Simulation summary

Calculations on diffusion of interstitial Ar in cubic Al in Fm$\bar{3}$m (at rest: Ar in an Al site, Al expelled, highest 3D-diffusion saddle, Ar with 7 Al neighbours, host Al off lattice sites) with DFT (r2SCAN) yield a closest Ar-Al contact of 2.39 Å and a distance from Ar to the nearest ideal Al lattice site (vacant) of 0.97 Å.